Simulation summary

crystal	theory	result
gaseous GeCl2	PBE0-D3(BJ)	magnitude of the dipole moment 2.10 D; highest occupied molecular orbital (HOMO) energy -8.22 eV; calculated HOMO/LUMO gap, ΔE_H-L 5.13 eV; ZPE 5.6 kJ/mol; standard molar entropy at 298 K 296 J/(mol K); harmonic wavenumber of the most intense infrared absorption 380 cm⁻¹
gaseous Te(SH)2	PBE0-D3(BJ)	magnitude of the dipole moment 0.48 D; highest occupied molecular orbital (HOMO) energy -6.77 eV; calculated HOMO/LUMO gap, ΔE_H-L 4.97 eV; ZPE 50.2 kJ/mol; standard molar entropy at 298 K 324 J/(mol K); harmonic wavenumber of the most intense infrared absorption 351 cm⁻¹
gaseous YCl3(OH2)	PBE0-D3(BJ)	magnitude of the dipole moment 4.71 D; highest occupied molecular orbital (HOMO) energy -8.69 eV; calculated HOMO/LUMO gap, ΔE_H-L 6.96 eV; ZPE 72.7 kJ/mol; standard molar entropy at 298 K 410 J/(mol K); harmonic wavenumber of the most intense infrared absorption 398 cm⁻¹
gaseous CH3CH2NHCH3	PBE0-D3(BJ)	μ_D 0.91 D; highest occupied molecular orbital energy -6.39 eV; calculated energy gap between the HOMO and LUMO 6.26 eV; zero-point energy 317.8 kJ/mol; standard molar entropy at 298 K 308 J/(mol K)